crystal; space group; system; functional; remark; result
dicadmium stannate; Pbam, orthorhombic; bromine-for-oxygen substitution (BrO) (5-fold site), 12.5% Br doping; r2SCAN; -; "average of the 5 shortest interatomic distances from the doping site 2.968 Å; ΔV_atom/V_atom 18.59 %"
barium indium oxide; C2/c, monoclinic; germanium-for-indium substitution (GeIn), 1/8 substitution; r2SCAN; doubtful: the result may have an error that comes from the set-up or the analysis; average of the 5 shortest interatomic distances from the doping site 2.018 Å
Li₂Sn₂Se₃; P-1, triclinic; lead-for-tin substitution (PbSn), 1/10 substitution; r2SCAN; -; average of the 5 shortest interatomic distances from the doping site 3.046 Å